First-principles data

When gamma-BIBO (P2₁/c) is calculated with r2SCAN, the n-type DOS effective mass is 3.2 m0, the N_c at 300 K is 1.4e+20 cm^-3, the E_CB2 − E_CB1 is 0.10 eV, the m_h* is 2.7 m0, the density of states effective mass of holes is 4.7 m0 and the valence band effective density of states N_v at 300 K is 2.5e+20 cm^-3.